Computed values

Formula; Symmetry; Method; Result
triclinic PbFeBrCl4; P-1; r²SCAN+U+rVV10; "mean Pb Bader volume 24.9 Å3; mean Fe Bader volume 11.2 Å3; mean Br Bader volume 39.1 Å3; mean Cl Bader volume 32.0 Å3"
monoclinic FrHo5S8; C2/m; r²SCAN+rVV10; "conduction-band density-of-states effective mass 0.85 m₀; effective density of states in the conduction band at room temperature 2e+19 cm⁻³; CB1–CB2 separation 0.43 eV; hole effective mass 1.3 m₀; m_h* (DOS) 2.1 m₀; valence band effective density of states N_v at room temperature 7.8e+19 cm⁻³"